* ordered LiTa0.5Nb0.5O3 (I4mm): SevenNet-0 (machine-learned potential) (remark: doubtful: the cell and its end members may not have kept one structure) energy of mixing from LiNbO3 and LiTaO3 in the P4mm structure 2.144 meV/atom